First-principles data

pristine Cu(111), ordered monolayer of the thiol C2H6S (R-SH → RS* + ½ H2, R = ethyl)
functional: optB88-vdW on rev-vdW-DF2 geometries
remark: not checked against measurements; without the metal adatoms that real thiolates bind; a small difference, which magnifies errors
ΔE_rxn per additional molecule for a coverage change from 3.64 to 4.55 nm⁻² (exothermic if negative): -1.4 eV
ΔE_rxn per additional molecule for a coverage change from 4.55 to 5.21 nm⁻² (exothermic if negative): -1.0 eV

the transition state of the gas-phase reaction Si(CH3)3(N(CH3)2) + Si(NH2)(OSiH3)3 → Si(CH3)3(NHSi(OSiH3)3) + HN(CH3)2, singlet path; second reactant: a molecular model of an amino group on oxide; surface modeled: silicon oxynitride
functional: ωB97X-D3(BJ)
modulus of the imaginary frequency ω‡: 136 cm^-1
net charge of the first reactant fragment from Hirshfeld population analysis: 0.34 e

amorphous GaZnO_x (Ga/Zn = 1/1), Zn atom (neighbours O at 1.99, 2.03, 2.05, 2.12 and 2.21 Å; nearest metal Ga at 2.97 Å; 4.72 Å from the defect) at an O vacancy (charge +1; the missing O was bonded to 2 Ga and 1 Zn; nearest metals Ga at 1.7 Å, Ga at 2.9 Å, Zn at 3.0 Å, Ga at 3.0 Å and Ga at 3.7 Å)
functional: HSE06 on r2SCAN geometries
remark: a learned potential made the glass; this form is never the stable one in HSE06
integrated s spin density within the atom's PAW sphere: 0.003 electrons
p-projected spin density integrated over the atomic PAW sphere: 0.001 electrons
l = 2 spin population in the atom's PAW augmentation sphere: 0.001 electrons

one I solute atom at a top-plane substitutional site of the Ir(211) stepped surface, iodine relaxes away from the ideal site
functional: rev-vdW-DF2
remark: this method missed its lab check on pure metals; metastable, as the impurity lies lower away from the site
reaction energy for substituting I for Ir, consuming HI(g) and yielding ½ H2(g) and Ir(s): -1.89 eV
ΔE_seg (this site minus the equivalent site at 4.6 Å depth): -6.31 eV